Simulation summary

orthorhombic Fe₂MnSn (001) [Cmcm] by r2SCAN meta-GGA => work function 4.41 eV
tetragonal Ni₂Pd₃ (102) [P4/mmm] by r2SCAN meta-GGA => work function 4.66 eV
VRh [P4/mmm], (201) surface by r2SCAN meta-GGA => work function 4.40 eV
hexagonal YNi₂ (10-10) [P6₃/mmc], spin-unpolarized by r2SCAN meta-GGA => work function 3.07 eV
cubic TiCo₇ (110) [Fm-3m] by r2SCAN meta-GGA => work function 4.43 eV
orthorhombic FeNi₂ (051) [Immm] by r2SCAN meta-GGA => work function 4.56 eV
monoclinic Ti₆CN₃ (20-1) [P2₁/m] by r2SCAN meta-GGA => work function 4.08 eV
TiMnCo4Ge2 [P4/mmm], (112) surface by r2SCAN meta-GGA => work function 4.47 eV
tetragonal Co₂Be (101) [I4/mcm] by r2SCAN meta-GGA => work function 4.43 eV
trigonal Mo₂Re₂H₃ (10-12) [P-3m1] by r2SCAN meta-GGA => work function 4.52 eV
Fe5AlB2 [I4/mcm], (102) surface by r2SCAN meta-GGA => work function 4.53 eV
Nb6VGe [Pm-3], (211) surface by r2SCAN meta-GGA => work function 3.85 eV